Simulation summary

Crystal & Symmetry & Case & measured & Method & Result \\
\hline
YInTe3 & Cmc21 & - & - & HSE06+D3 & computed E_gap 0.56 eV \\
Ir5Pt4 & I4/mmm & (411)-oriented surface & - & r2SCAN meta-GGA & WF 5.41 eV \\
beta-NaFeO2-type GaLiS2 & - & - & band gap 4.15 eV & r2SCAN meta-GGA & computed direct gap Eg^dir 3.62 eV \\
spinel In2MgO4 & - & - & - & r2SCAN+rVV10 & modulus of elasticity in shear 65 GPa; Young's modulus of elasticity 170 GPa \\